Calculated properties

1. 36H-silicon carbide, +1% biaxial strain parallel to (0001): GGA-PBEsol energy relative to the unstrained cell 3.762 meV/atom, mean in-plane stress, positive in tension 5.722 GPa
2. Nb2TaV2Al in C2/m, +1.5% shear strain between [001] and [010]: PET-MAD-S 1.6 (machine-learned potential) energy relative to the unstrained cell 0.812 meV/atom, shear stress 0.966 GPa
3. In3PAsSb in Pm, +2% biaxial strain parallel to (001), zero out-of-plane strain: PET-OMAD-S (machine-learned potential) energy relative to the unstrained cell 8.479 meV/atom, mean in-plane stress, positive in tension 2.217 GPa
4. InGa6P3As4 in R3m, +2% biaxial strain parallel to (0001): PET-OMAD-S+D3(BJ) (machine-learned potential) energy relative to the unstrained cell 8.056 meV/atom, mean in-plane stress, positive in tension 2.936 GPa
5. GeSb2Te4 (GST124) in R-3m, +4.5% biaxial strain parallel to (0001), zero out-of-plane strain: GGA-PBEsol (remark: doubtful) energy relative to the unstrained cell 37.60 meV/atom
6. Ru2Ir9Co in P4/mmm, +1.2% biaxial strain in the (001) plane: PET-OMat-S (machine-learned potential) energy relative to the unstrained cell 6.683 meV/atom, mean in-plane stress, positive in tension 6.182 GPa
7. BaPb3 in R-3m, +2.25% strain along the [0001] axis, no transverse cell relaxation: r²SCAN (remark: doubtful) energy relative to the unstrained cell 3.006 meV/atom
8. NbS3-I in P-1, +4.5% shear strain between [100] and [010]: rev-vdW-DF2 energy relative to the unstrained cell 3.852 meV/atom, shear stress 1.444 GPa
9. BaCo6As2 in P4/mmm, +2.4% biaxial strain parallel to (001), zero out-of-plane strain: SevenNet-0 (machine-learned potential) energy relative to the unstrained cell 12.43 meV/atom, mean in-plane stress, positive in tension 4.915 GPa
10. Sn5S7 in P-3m1, +1.6% biaxial strain parallel to (0001): DFT-LDA (remark: doubtful) energy relative to the unstrained cell 2.817 meV/atom
11. WRu4NiAl2 in R-3m, -2.4% biaxial strain parallel to (10-10): PET-OMAD-S (machine-learned potential) energy relative to the unstrained cell 21.43 meV/atom, mean in-plane stress, positive in tension -11.10 GPa
12. tetragonal zirconia, under +2.25% shear between [001] and [110]: GGA-PBEsol energy relative to the unstrained cell 0.584 meV/atom, shear stress 0.772 GPa